Calculated properties

| Compound | System | Method | Remark | Solute contribution to the specific grain boundary resistance [fΩ m²] | AR [fΩ m²] | Average electron reflection coefficient [%] | Landauer G/A [×10¹⁵ S/m²] |
|---|---|---|---|---|---|---|---|
| P segregated at the fcc Cu Σ5 (210)[001] symmetric tilt GB | replacing Cu, 3.5 solute atoms per nm² | PBEsol + Landauer transport | the same calculation in r2SCAN missed its lab check on pure metals' clean boundaries; the solute changed the boundary's structure; may not be converged | 0.385 | 0.524 | 37.8 | 0.7211 |
| Sn impurity at the bcc Mo Σ5 (310)[001] symmetric tilt GB | replacing Mo, 6.37 solute atoms per nm² | LAK + Landauer transport | the same calculation in r2SCAN missed its lab check on pure metals' clean boundaries; the solute changed the boundary's structure; may not be converged | 0.478 | 1.18 | 58.3 | 0.4937 |